Simulation summary

Within DFT-PBEsol, ordered Na2ZrSe1.5S1.5 in Cm, monoclinic is found to have an average Na-site bond length (7 nearest neighbors) of 3.015 angstrom.